Simulation summary

## tetragonal niobium monophosphide (NbP) [I4₁md], free-standing 0.67 nm thick (100) film, slab of 4 atomic layers, ordered H adlayer (2.6 atoms/nm²) on the top surface
PBEsol + non-self-consistent spin-orbit coupling on rescaled r²SCAN geometries results
electronic density of states D(E_F) per atom of the conducting material: 0.660 states/(eV atom)

## SiClN(CH₃)₂(ads) → SiN(CH₃)₂(ads) + Cl(ads) on Si-terminated RhSi(011) (MnP type, axes b < a < c)
rev-vdW-DF2 results
remark: this method missed its lab check
barrier height from the adsorbed reactant to the transition state: 0.58 eV